First-principles data

Compound & Symmetry & System & Theory & Remark & Result \\
\hline
AsGa₇P₄Sb₂ & Cm, No. 8 & neutral interstitial Li (Liᵢ), 28-atom simulation cell, with respect to the elemental phases & HSE06 & doubtful: it includes the strain energy of another functional's geometry & formation energy 0.78 eV \\
F₃Sn & Fm-3m, No. 225 & (001) slab, t_film = 8.7 Å & LDA & - & calculated band gap 3.71 eV \\
Ta3Nb3W2C4 & P3m1 & neutral Ta vacancy (site 2 of 3), 48-atom cell & HSE06 & - & density of states within about 0.4 eV of the Fermi level 0.332 states/eV per atom \\
AgCu₃Ge₄P₄S₄ & R3m, No. 160 & - & SCAN+rVV10 & doubtful: it includes the strain energy of another functional's geometry & energy of mixing from CuGePS and AgGePS in the R3m structure 13.33 meV/atom \\
Cd₃Se₂Te₂Zn & Amm2, No. 38 & neutral Se-site vacancy (V(Se)) (next to 2 Cd and 2 Zn), 32-atom simulation cell, with respect to the elemental phases & PBEsol & - & formation energy 2.86 eV \\
Bi₄SbY₅ & Immm, No. 71 & (100) slab, t_film = 8.8 Å & SG4 & - & work function 3.75 eV \\
Ba₃Fe₂NbO₉ & P-3m1, No. 164 & - & mBEEF & - & density of states within about 0.4 eV of the Fermi level 0.144 states/eV per atom; spin polarisation near the Fermi level 49.02 %; largest spin moment on one atom 3.845 μB \\
Al₃CuNi & R3m, No. 160 & - & LDA & - & density of states within about 0.2 eV of the Fermi level 0.383 states/eV per atom \\
In₂Pt & I4/mcm, No. 140 & (101) slab, t_film = 10.6 Å & r²SCAN & - & work function 4.36 eV \\
CN₃Nb₂Ti₂ & P4/mmm, No. 123 & (110) slab, t_film = 10.8 Å & MACE-MPA-0 (machine-learned potential) & - & surface energy 1.30 J/m2 \\
TlAlPo2 & I4/mcm & (101) surface, 10.7 Å film & HSE06 & - & ionization potential 4.84 eV \\
Al₅Co₂Cu₂Ru & Amm2, No. 38 & - & PBEsol & - & formation energy -0.48 eV/atom \\
Al₈GaIn₃Y₄ & I4/mmm, No. 139 & - & MACE-MPA-0 (machine-learned potential) & - & transverse speed of sound in a polycrystal 3.002 km/s; elastic Debye temperature 359.4 K \\
L12 Au₃Cu & - & Rh substitutional on Au (Rh(Au)), 1-in-24 replacement & HSE06 & - & density of states within about 0.4 eV of the Fermi level 0.216 states/eV per atom \\
AuLa₂Si₂Zn & P-6m2, No. 187 & (11-20) slab, t_film = 4.3 Å & r2SCAN+SOC & - & surface energy 1.26 J/m2 \\
Ag₂BaGeSSe₃ & P1, No. 1 & neutral Se-site vacancy (V(Se)) (site 1 of 3), 32-atom simulation cell, with respect to the elemental phases & r2SCAN+rVV10 & doubtful: it includes the strain energy of another functional's geometry & formation energy 2.04 eV \\
Ti3Si5C8 & Pm & neutral C vacancy (site 6 of 8), 32-atom cell & HISS & doubtful & calculated widest gap near the Fermi level 0.431 eV; net spin moment of the cell 2 μB \\
Ba₂S₃Sr & Immm, No. 71 & (001) slab, t_film = 13.2 Å & HSE06 & - & electron affinity 1.30 eV \\
strontium trisulfide & Aea2, No. 41 & - & LDA & doubtful: it includes the strain energy of another functional's geometry & formation energy -1.17 eV/atom \\
Ge₄S₂SeTe & R3m, No. 160 & - & HSEsol & - & calculated smallest direct gap 0.880 eV; hole mass (harmonic mean over directions) 0.401 m_e \\
Ti3Cu2Al4 & C2/m & (001) surface, 20.3 Å film & LDA & - & work function 4.38 eV \\
orthorhombic platinum monosilicide & - & Li substitutional on Pt (Li(Pt)), 1-in-16 replacement & MACE-MPA-0 (machine-learned potential) & - & substitution energy 1.01 eV \\
Ge2HfTiO6 & R3m & neutral Ge vacancy (site 2 of 2), 40-atom cell, from the pure elements & PBEsol & - & formation energy 1.58 eV \\
I₂O₂Sr₂Zn & I4/mmm, No. 139 & 2D form, 2-layer slab & LDA & - & ionization potential 5.52 eV \\